{"compound": "CrTe₂", "space_group": "Pa3̄, No. 205", "system": "FM state", "method": "revPBE", "remark": "doubtful: it includes the strain energy of another functional's geometry", "E_form [eV per atom]": -0.08}